DFT results

Task: estimate the TASK result for O vacancy with added F near the amorphous ZrO2/amorphous Al2O3 interface (0.9 Å into the a-Al2O3 from interface 1) (remark: one site in one model; shallow levels aren't counted).
Answer: lowest-formation-energy charge state with the Fermi level at the valence band edge of amorphous ZrO2 1 e and stable charge q with the Fermi energy at the amorphous ZrO2 conduction-band edge 0.00 e